Task: estimate the r2SCAN+rVV10 result for tetragonal (P42/nmc) ZrO2 with uncompensated vacancies on 3.12% of the O sites (clamped to the polar phase's (111) plane at -2% biaxial strain, in its own lowest orientation, Zr32O62 cell).
Answer: average Bader charge of Zr 2.62 e and average Bader charge of O -1.35 e

Task: estimate the r2SCAN+rVV10 result for t-ZrO2 (P42/nmc) (clamped to the polar phase's (001) plane at 0% biaxial strain, in its own lowest orientation).
Answer: average Bader charge of Zr 2.69 e and average Bader charge of O -1.35 e